DFT results

| Compound | Symmetry | Theory | v$_F$ (rms) [10⁵ m/s] |
|---|---|---|---|
| InNbS$_2$ | P$\bar{6}$m2 | r2SCAN meta-GGA | 4.44 |